DFT results

We ran optB88-vdW on Ca2 Mo1 O8 W1 [#5] (-1.2% uniaxial deformation along [010]) (remark: doubtful) and found that its mean electron effective mass is 4.63 m_e.
When InGa3Al2N6 [P-4m2] is calculated with GGA-PBE, the shear modulus (Hill average) is 93.87 GPa, the Young's modulus (Hill average) is 237.6 GPa, the elastic constant C11 is 326.2 GPa, the elastic constant C12 is 48.87 GPa and the elastic constant C13 is 132.4 GPa.
When Fe2 O6 Pb1 Sr1 [#123] (at 8 gigapascals) is calculated with DFT-LDA (remark: doubtful), the net magnetic moment is 0.58 μB/atom.
We ran GFN1-xTB (tight binding) on C2 Hf1 N2 Ti3 [#25] (+1.5% uniaxial deformation along [010]) and found that its energy relative to the unstrained cell is 2.715 meV/atom and its uniaxial stress, positive in tension is 5.041 GPa.
We ran GGA-PBE on rutile titanium dioxide (under biaxial strain of +3% in the (100) plane) and found that its lattice constant c is 3.053 Å, its density is 4.055 g/cm³, its mean distance to the nearest neighbour is 1.987 Å, its shortest distance from O to its first shell of neighbours is 1.987 Å, its longest distance from O to its first shell of neighbours is 2.008 Å and its strain normal to the (100) plane is -3.511 %. As measured, unstrained TiO2 (rutile, P42/mnm) has a = 4.593, c = 2.961 Å and a density of 4.24 g/cm³ (specific gravity).
When cubic NaTaO3 [Pm-3m] (+1.5% uniaxial strain along [001]) is calculated with SevenNet-0+D3(BJ) (machine-learned potential), the energy relative to the unstrained cell is 3.443 meV/atom and the uniaxial stress, positive in tension is 5.794 GPa.
We ran GGA-PBE on Ga1 In3 O6 [#8] and found that its shortest distance from In to its first shell of neighbours is 2.040 Å and its longest distance from In to its first shell of neighbours is 2.451 Å.
We ran MACE-MPA-0 (machine-learned potential) on As4 La3 Pd3 [#220] and found that its bulk modulus is 69 GPa.
We ran PW91 on Al6 Nb1 Ta1 [#12] (at 8 gigapascals) and found that its density of states within about 0.2 eV of the Fermi level is 0.124 states/eV per atom.
We ran GGA-PBE on CdZn2O3 [P3m1] (+1% biaxial strain in the (0001) plane) and found that its volume is 13.9 Å³/atom.
We ran r²SCAN on a nanosheet of Mo3 O12 W1 (in-plane uniaxial ε = +1%, ⊥ shortest lattice translation) and found that its lattice constant a is 3.751 Å, its lattice constant b is 7.523 Å, its mean distance to the nearest neighbour is 1.797 Å, its height between the outermost atoms is 6.341 Å, its shortest distance from O to its first shell of neighbours is 1.663 Å and its longest distance from O to its first shell of neighbours is 1.953 Å.
When a nanosheet of hafnium diselenide is calculated with GGA-PBEsol, the electron affinity is 5.03 eV.
When Br2 Cs3 I3 Rb2 [#139] (+0.8% uniaxial deformation along [001]) is calculated with GGA-PBE, the calculated band gap is 3.80 eV.
When a nanosheet of Se1 Te1 W1 (+2.4% equibiaxial in-plane strain) is calculated with HSE06@PBE (remark: doubtful), the electron affinity is 3.88 eV.
We ran GGA-PBEsol on Al1 N2 Sc1 [#156] and found that its elastic constant C33 is 204.6 GPa, its elastic constant C44 is 65.21 GPa, its Poisson's ratio (Hill average) is 0.330, its longitudinal speed of sound in a polycrystal is 8.637 km/s, its transverse speed of sound in a polycrystal is 4.355 km/s and its elastic Debye temperature is 630.3 K.
We ran r²SCAN on Cu1 Mo1 Ti1 [#216] and found that its volume is 17.9 Å³/atom.
When Ti3C2Si MAX phase (+1.5% biaxial (11-20) strain at constant perpendicular cell length) is calculated with PET-MAD-S 1.6 (machine-learned potential), the energy relative to the unstrained cell is 7.154 meV/atom and the mean in-plane stress, positive in tension is 6.104 GPa.
We ran GFN1-xTB (tight binding) on As2 B3 Ga1 N2 [#8] and found that its calculated band gap is 0.00 eV.
When Al1 Bi2 Ga1 [#115] is calculated with GGA-PBEsol, the volume is 27.0 Å³/atom.
When scandium tantalate [#115] (in the VTaO4 lattice) is calculated with MS2, the hole mass (harmonic mean over directions) is 1.074 m_e.
When Ag1 Co1 [#123] (in the CoPt lattice) is calculated with LDA (VWN), the calculated band gap is 0.00 eV.
We ran GGA-PBE on Be15 Mn8 Nb6 [#225] and found that its lattice constant a is 10.87 Å.
When Pb6 Se7 Zn1 [#166] is calculated with GGA-PBE (remark: doubtful: it includes the strain energy of another functional's geometry), the formation energy is -0.52 eV/atom.
We ran PET-OMAD-S (machine-learned potential) on Ga1 N5 Sc4 [#139] and found that its volume is 10.9 Å³/atom.